{"formula": "Si3N4(10-10) (β phase, NH2: 4.5 nm⁻², NH: 4.5 nm⁻²)", "case": "surface N atom (bonded to 2 H and Si, and to Hf of the adsorbate; donating an H bond to N; level with the adsorbate-free surface's top heavy atom; one of 2 alike) beside intact adsorbed Hf(NMe2)4, at a coverage of 0.76/nm²", "xc": "r2SCAN+rVV10", "shortest bond length N-H [Å]": 1.02, "longest bond length N-H [Å]": 1.03, "bond length N-Si [Å]": 1.75, "bond length N-Hf (to the adsorbate) [Å]": 2.40, "hydrogen-bond length from H to its acceptor (donated to N) [Å]": 1.99}
{"formula": "(10-10) surface of GaN with one NH2 group bound to each outermost gallium atom and one hydrogen atom to each outermost nitrogen atom", "case": "surface N atom (bonded to 2 H and Ga, and to Ga of the adsorbate; donating an H bond to N; level with the adsorbate-free surface's top heavy atom) beside the adsorbed product of the step N-H* + GaMe3 → N-GaMe2* + CH4, at a coverage of 1.01/nm²", "xc": "r2SCAN+rVV10", "remark": "the product may have lower forms", "shortest bond length N-H [Å]": 1.02, "longest bond length N-H [Å]": 1.04, "bond length N-Ga [Å]": 1.93, "bond length N-Ga (to the adsorbate) [Å]": 2.03, "hydrogen-bond length from H to its acceptor (donated to N) [Å]": 1.97}